DFT results

When a Ga atom (with a share of the trapped electrons; neighbours O at 1.81 and 1.94 Å; H at 1.82 Å; nearest metal In at 2.61 Å; 1.72 Å from the defect) at an O vacancy holding one H (charge -1; as H on metal; the missing O was bonded to 2 Ga and 1 Zn; nearest metals Ga at 1.7 Å, Ga at 1.8 Å, Zn at 3.1 Å, Zn at 3.3 Å and In at 3.4 Å) in low-density amorphous InGaZnO4 (5.24 g/cm³) is calculated with LAK ΔSCF on r2SCAN geometries (remark: not checked against measurements; a learned potential made the glass; metals trap two of the electrons, and in HSE06 such forms are almost never as stable as charge +1; without the cell's charged background, about 0.2 eV higher per unit of positive charge), the Ga 2p BE shift vs. mean Ga BE of the defect-free film is -0.04 eV.